Formula & Space group & System & Theory & Remark & Result \\
\hline
ordered Zn0.2Hg0.8Se0.4Te0.6 & I-4m2 & - & SG4 & - & ΔEf -0.2 eV atom⁻¹ \\
InTa7 & Cmmm & at 3 gigapascals & r²SCAN & - & longest In–neighbour distance in the first coordination sphere 3.381 Å; volume change -1.582 % \\
NbInF3 & Pm-3m & - & GGA-PBEsol & - & wavenumber of the lowest-lying optical phonon at the Brillouin zone centre (negative if imaginary) -33.88 cm-1 \\
Lu2C2N4O & C2/c & - & HSE & - & lattice parameter a 12.64 Å; b 5.783 Å; c 5.764 Å; D_calc 7.240 g/cm^3; mean NN distance 1.564 Å; lattice angle β of the conventional cell 103.9 degrees \\
Cr & Im-3m & +1% biaxial strain in the (001) plane & PET-MAD-S 1.6 (machine-learned potential) & - & strain energy per atom 3.011 meV/atom; average in-plane stress (tensile positive) 4.084 GPa \\
RuV2 & I4/mmm & - & HSE & - & electronic density of states near the Fermi level (within about 0.2 eV) 0.549 states/eV per atom; average Fermi velocity 5.066 10⁵ m/s \\
C2H6Zn & P21/c & at 4 gigapascals & r2SCAN+D3(BJ) & doubtful & directionally averaged hole effective mass (harmonic mean) 1.572 mₑ \\
Rb2SCl4 & I4/mmm & - & GGA-PBEsol & - & ΔEf -1.3 eV atom⁻¹ \\
Mo6Nb5Ta & Immm & - & r²SCAN & - & lattice parameter a 4.553 Å; b 6.443 Å; c 13.65 Å; D_calc 10.13 g/cm^3; mean NN distance 2.784 Å; shortest Ta nearest-neighbour distance 2.790 Å \\
Sn3TiS7Te & P3m1 & +1.2% strain applied along the [11-20] axis & rev-vdW-DF2 & - & mean atomic volume 23 Å³/atom \\
MnTe2 & P63mc & on the lattice of TiTe2 & TPSS & - & theoretical bandgap 0.0 eV \\
GaMnInF6 & P312 & - & DFT-LDA & - & wavenumber of the lowest-lying optical phonon at the Brillouin zone centre (negative if imaginary) 60.03 cm-1 \\
Sn2SeTe & - & sheet, +1% biaxial strain in its plane & DFT-LDA & - & directionally averaged hole effective mass (harmonic mean) 0.247 mₑ \\
CoSnO3 & R-3 & -3% uniaxial strain along [0001] & rigid-ion Morse (force field) & - & strain energy per atom 6.233 meV/atom; uniaxial stress (+ tensile, − compressive) -5.743 GPa \\
SnAgZr & I4/mmm & - & r²SCAN & - & D_calc 8.315 g/cm^3; mean NN distance 2.911 Å; lattice parameter a 4.114 Å; c 15.00 Å; avg. NN distance at the Sn site (9 neighbors) 2.926 Å \\
Sn3MgC & Pm-3m & - & WC & - & mean atomic volume 22 Å³/atom \\
ordered SnPb3Se3Te0.5S0.5 & Imm2 & - & MS2 & doubtful: it includes the strain energy of another functional's geometry & ΔEf -0.5 eV atom⁻¹ \\
NiMoO3 & R-3 & - & WC & - & magnetic moment per atom 0.2 μB per atom \\
MgB2GeO6 & R-3 & at 8 GPa & r²SCAN & - & 50th-percentile optical transition energy 13.27 eV \\
TiCsSe2 & C2/c & biaxially strained by -3% in the (100) plane & PBEsol+SOC & - & magnetic moment per atom 0.2 μB per atom \\
ordered Mg0.25Hg0.25Zn0.5Te & Ama2 & - & PET-OMAD-S+D3(BJ) (machine-learned potential) & - & B0 47 GPa \\
C8H8OS2 & P-1 & biaxially strained by +1% in the (001) plane & HSE06+D3(BJ) & - & theoretical Eg^dir 2.869 eV; strain energy per atom 0.139 meV/atom; average in-plane stress (tensile positive) 0.248 GPa \\
Al4NiPtAgCo & Pmmm & - & DFT-LDA & - & theoretical bandgap 0.0 eV \\
half-Heusler NiYSb & - & biaxially strained by -1.6% in the (001) plane & GGA-PBEsol & doubtful & average in-plane stress (tensile positive) -3.942 GPa \\
ZnIr3La4 & Pmm2 & - & SG4 & - & mean atomic volume 24 Å³/atom \\
ordered Zn0.75Cd0.25SnAs1.5Sb0.5 & P1 & - & HSE & - & theoretical bandgap 0.4 eV \\
ZnMnPd6 & P4/mmm & - & MACE-MPA-0 (machine-learned potential) & - & polycrystalline shear modulus in the Voigt-Reuss-Hill approximation 48.82 GPa; modulus of elasticity (Hill average) 131.0 GPa; C11 171.8 GPa; C12 121.6 GPa; C13 120.9 GPa; C33 170.2 GPa \\
Ga4Fe2Sc & I4/mmm & at 6 gigapascals & MS1 & - & magnetic moment per atom 0.5 μB per atom \\
Ag2Cd2InGa & Pm & +3.6% biaxial strain in the (001) plane & r²SCAN & - & mean atomic volume 21 Å³/atom \\
Zr4HfAlN6 & C2/m & - & HISS & - & mean atomic volume 13 Å³/atom \\
ordered InP0.25As0.25Sb0.5 & Aem2 & - & r²SCAN & - & total-energy difference E − E(ordered I-42m) -14.83 meV/atom \\
SbPTe & P4/nmm & - & r²SCAN & doubtful: it includes the strain energy of another functional's geometry & ΔEf 0.3 eV atom⁻¹ \\